rev-vdW-DF2 run on HI on Si-terminated tetragonal WSi2(112) in the presence of preadsorbed chlorine (4.8 × 10¹⁴ atoms/cm²), supercell area of 1.24 nm² finished: I-H bond length of the adsorbed species = 1.64 Å